First-principles data

rVV10 predicts that ReS2Se2Sn in P-6m2, #187 has an energy of formation of -0.13 eV per atom.